DFT results

When a Ru atom (bonded to 10 C, and to Hf of the surface) of intact adsorbed RuCp2 on amorphous HfO$_2$ surface at a coverage of 6.7 F atoms per nm² (coverage 0.84 per nm²) is calculated with r2SCAN ΔSCF on r2SCAN+rVV10 geometries (remark: not checked against measurements; one small patch, and a learned potential made the glass; the surface is metastable, as it has a lower form; less sure for a transition metal in a compound), the core-level Ru 3d5/2 binding-energy shift (relative to Ru bonded to 10 C in gaseous RuCp2) is 0.53 eV, the initial-state part of the Ru 3d5/2 shift (relative to Ru bonded to 10 C in gaseous RuCp2) is 1.59 eV and the final-state (screening) part of the Ru 3d5/2 shift (relative to Ru bonded to 10 C in gaseous RuCp2) is -1.06 eV.